Task: estimate the PET-OMAD-S (machine-learned potential) result for a V_Se^{×} center in rocksalt cadmium(II) selenide (cadmium-rich, 32 atoms/cell).
Answer: E_f 0.8 eV

Q: What does PET-OMat-S (machine-learned potential) give for a V_In^{×} center in InGaAl2O6 (R3, No. 146) (40-atom supercell, referenced to the pure elements)?
A: The E_f is 7.2 eV.

Q: What does PBE give for a Si_Ge^{×} center (site 1 of 3) in Ge3Si5 (R3m, No. 160) (germanium-rich, 32 atoms/cell) (remark: doubtful: it includes the strain energy of another functional's geometry)?
A: The E_f is -0.1 eV.

Q: What does LDA give for a neutral O vacancy (next to 2 Ti) in tetragonal PbTiO3 (P4mm) (30-atom cell, from the pure elements) (remark: doubtful: it includes the strain energy of another functional's geometry)?
A: The E_f is 5.3 eV.

Task: estimate the PBE result for a V_Te^{×} center (site 1 of 5) in Zn6SeTe5 (P3m1, No. 156) (36-atom supercell, referenced to the pure elements) (remark: doubtful: it includes the strain energy of another functional's geometry).
Answer: E_f 2.1 eV

Q: What does MACE-MPA-0 (machine-learned potential) give for a V_Ti^{×} center (site 3 of 3) in HfTi5N6 (P2/m, No. 10) (24-atom supercell, referenced to the pure elements)?
A: The E_f is 3.3 eV.

Q: What does PBE+D3(BJ) give for a V_Se^{×} center in W2S3Se (P3m1, No. 156) (24-atom supercell, referenced to the pure elements)?
A: The E_f is 2.8 eV.

Task: estimate the WC result for a V_Sb^{×} center in a sheet of aluminium antimonide (aluminum-rich, 36 atoms/cell) (remark: doubtful: it includes the strain energy of another functional's geometry).
Answer: E_f -0.4 eV

Task: estimate the PBE result for a neutral C vacancy in Ge3C (P3m1) (36-atom cell, Ge-rich) (remark: doubtful: it includes the strain energy of another functional's geometry).
Answer: E_f -1.1 eV

Task: estimate the PET-OMAD-S (machine-learned potential) result for a V_Zr^{×} center in HfZrN2 (P4/nmm, No. 129) (32-atom supercell, referenced to the pure elements).
Answer: E_f 3.1 eV

Task: estimate the PET-MAD-S 1.6 (machine-learned potential) result for a neutral Al-on-Ga antisite (site 2 of 3) in In2Ga3AlN6 (Cm) (36-atom cell, from the pure elements).
Answer: E_f -1.9 eV

Q: What does PBE give for a neutral S vacancy (site 4 of 4) in WMoS2Se2 (P3m1) (36-atom cell, from the pure elements) (remark: doubtful: it includes the strain energy of another functional's geometry)?
A: The E_f is 3.1 eV.

Task: estimate the r2SCAN result for an O_i^{×} center in platinum (Fm-3m, No. 225) (27-atom supercell, referenced to the pure elements) (remark: doubtful).
Answer: E_f 2.1 eV

Q: What does LAK give for a Li_i^{×} center in GeSi2N4 (I-42d, No. 122) (28-atom supercell, referenced to the pure elements) (remark: doubtful: it includes the strain energy of another functional's geometry)?
A: The E_f is 4.1 eV.

Task: estimate the SevenNet-l3i5 (machine-learned potential) result for a neutral Si vacancy in NdRh2Si2 (I4/mmm) (25-atom cell, from the pure elements).
Answer: E_f 2.5 eV

Q: What does PBEsol give for a P_Co^{×} center (site 2 of 2) in Co3Ni3P4 (Pmm2, No. 25) (30-atom supercell, referenced to the pure elements) (remark: doubtful: it includes the strain energy of another functional's geometry)?
A: The E_f is 2.5 eV.